crystal; symmetry; system; theory; Voronoi spin population of the atom [electrons]
hexagonal La2O3; P-3m1; Al on La's site, charge +1, spin 1/2, about Cs symmetry, nucleus: La with 7 O at 2.35 to 2.77 Å, 4.98 Å from the atom with the most spin, mean of 2 alike; r²SCAN on HSE06 geometries; 0.000